Sn_2/α-cristobalite SiO2(101) with 4.9 single Si–OH groups per nm² (lowest-lying isomer found, unreacted with the support) was studied in r2SCAN+rVV10 (remark: this method missed its lab check), where its Eb = [n E_adatom/slab − E_cluster/slab − (n − 1) E_slab]/n equals 0.82 eV, its dissociation energy for loss of one atom as an isolated adatom equals 1.64 eV and its Eb = (E_slab + n E_atom − E_cluster/slab)/n equals 1.59 eV.
Nb_6 cluster on the clean TiN(100) surface (lowest-lying isomer found, unreacted with the support) was studied in RPBE (remark: the same calculation in r2SCAN+rVV10 missed its lab check; a larger cell may hold a lower, longer shape; the program warned about an electronic state), where its Eb = [n E_adatom/slab − E_cluster/slab − (n − 1) E_slab]/n equals 2.15 eV, its dissociation energy for loss of one atom as an isolated adatom equals 3.06 eV, its E_form per atom (vs. bulk metal) equals 1.40 eV, its Eb = (E_slab + n E_atom − E_cluster/slab)/n equals 4.99 eV, its energy required to break up into separate 4- and 2-atom clusters on the surface equals 2.08 eV and its energy required to break up into separate 3- and 3-atom clusters on the surface equals 3.83 eV.
a 4-atom Al cluster on bare Si(100), with buckled dimers (p(2×2)) (lowest form found, unreacted with the surface) was studied in PBEsol (remark: the same calculation in r2SCAN+rVV10 missed its lab check; the flat form isn't level), where its Eb = [n E_adatom/slab − E_cluster/slab − (n − 1) E_slab]/n equals 0.30 eV, its dissociation energy for loss of one atom as an isolated adatom equals -0.17 eV, its E_form per atom (vs. bulk metal) equals 0.15 eV, its Eb = (E_slab + n E_atom − E_cluster/slab)/n equals 3.66 eV and its energy required to break up into separate 2- and 2-atom clusters on the surface equals -0.41 eV.